Computed values

Within HSE06+D3(BJ), Sc2CF2 (space group R-3m) (shear strain of +0.75% between the [11-20] and [0001] directions) is found to have a calculated direct gap Eg,dir of 2.352 eV.